Calculated properties

With G₀W₀@r2SCAN, we obtain for OsAs12O20 (I23, cubic) an electrons' onset of fast impact ionisation by G0W0 of 4.39 eV, a calculated band gap by G0W0, as the ionisation rates use it of 1.86 eV, a holes' onset of fast impact ionisation by G0W0 of 5.7 eV and a lifetime of electrons 15 eV above the conduction bottom by G0W0 of 0.71 fs. With G₀W₀@r2SCAN, we obtain for Cd8Se7S (F-43m) an electrons' onset of fast impact ionisation by G0W0 of 7.51 eV, a calculated band gap by G0W0, as the ionisation rates use it of 1.70 eV and a lifetime of electrons 15 eV above the conduction bottom by G0W0 of 0.65 fs. Calculations on K2MgSnTe4 (I-42m) with G₀W₀@r2SCAN yield an electrons' onset of fast impact ionisation by G0W0 of 7.22 eV, a calculated band gap by G0W0, as the ionisation rates use it of 2.32 eV, a holes' onset of fast impact ionisation by G0W0 of 6.2 eV and a lifetime of electrons 15 eV above the conduction bottom by G0W0 of 0.58 fs. With G₀W₀@r2SCAN, we obtain for moissanite-6H (SiC) an electrons' onset of fast impact ionisation by G0W0 of 8.85 eV, a calculated band gap by G0W0, as the ionisation rates use it of 3.26 eV, a holes' onset of fast impact ionisation by G0W0 of 6.9 eV and a lifetime of electrons 15 eV above the conduction bottom by G0W0 of 1.12 fs. Experiment gives SiC (P63mc) a band gap of 2.86 eV (6H, 300 K). Calculations on Mg2NbN3 (C2/c) with G₀W₀@r2SCAN yield an electrons' onset of fast impact ionisation by G0W0 of 7.14 eV, a calculated band gap by G0W0, as the ionisation rates use it of 2.65 eV, a holes' onset of fast impact ionisation by G0W0 of 5.0 eV and a lifetime of electrons 15 eV above the conduction bottom by G0W0 of 0.80 fs. Calculations on PbB2Se4 (I422) with G₀W₀@r2SCAN yield an electrons' onset of fast impact ionisation by G0W0 of 4.88 eV, a calculated band gap by G0W0, as the ionisation rates use it of 2.85 eV, a holes' onset of fast impact ionisation by G0W0 of 4.5 eV and a lifetime of electrons 15 eV above the conduction bottom by G0W0 of 0.59 fs. Calculations on LiBC4N4 (P-43m, cubic) with G₀W₀@r2SCAN yield an electrons' onset of fast impact ionisation by G0W0 of 12.26 eV, a calculated band gap by G0W0, as the ionisation rates use it of 10.88 eV, a holes' onset of fast impact ionisation by G0W0 of 15.5 eV and a lifetime of electrons 15 eV above the conduction bottom by G0W0 of 3.12 fs. Calculations on BiGaO3 (Pcca) with G₀W₀@r2SCAN yield an electrons' onset of fast impact ionisation by G0W0 of 8.61 eV, a calculated band gap by G0W0, as the ionisation rates use it of 3.51 eV, a holes' onset of fast impact ionisation by G0W0 of 6.9 eV and a lifetime of electrons 15 eV above the conduction bottom by G0W0 of 1.31 fs. With G₀W₀@r2SCAN, we obtain for Lu2MgS4 (Fd-3m, cubic) an electrons' onset of fast impact ionisation by G0W0 of 8.22 eV, a calculated band gap by G0W0, as the ionisation rates use it of 3.70 eV, a holes' onset of fast impact ionisation by G0W0 of 11.5 eV and a lifetime of electrons 15 eV above the conduction bottom by G0W0 of 0.72 fs. With G₀W₀@r2SCAN, we obtain for ordered MgGeAs1.5P0.5 (C2, monoclinic) an electrons' onset of fast impact ionisation by G0W0 of 4.72 eV, a calculated band gap by G0W0, as the ionisation rates use it of 1.98 eV, a holes' onset of fast impact ionisation by G0W0 of 3.8 eV and a lifetime of electrons 15 eV above the conduction bottom by G0W0 of 0.46 fs. With G₀W₀@r2SCAN, we obtain for AgPS (Pnma, orthorhombic) an electrons' onset of fast impact ionisation by G0W0 of 5.41 eV, a calculated band gap by G0W0, as the ionisation rates use it of 0.99 eV, a holes' onset of fast impact ionisation by G0W0 of 5.2 eV and a lifetime of electrons 15 eV above the conduction bottom by G0W0 of 0.59 fs.